Simulation summary

Within DFT (PBEsol), Hf4Co2CuRh (P4/mmm) is found to have a magnetization M of 0.1 μB per atom.